Simulation summary

Compound, Case, Theory, Remark, "O 1s BE (vs. E_vac of the adsorbate-free surface, one-point calibration to experiment) [eV]", ΔBE(O 1s) vs. the substrate peak [eV]
hydroxylated (001) face of monoclinic-phase HfO2 bearing 7.6 bridging OH groups per square nanometer, "surface O atom (bonded to 2 Hf, and to Al of the adsorbate; 0.6 Å below the adsorbate-free surface's top heavy atom) beside the adsorbed product of the step O-H* + AlMe2Cl → O-AlMeCl* + CH4, adsorbed at an areal density of 0.95/nm²", HSE06 ΔSCF on r2SCAN+rVV10 geometries, "its lab check passed, but had no case like this; the product may have lower forms", 535.25, -0.06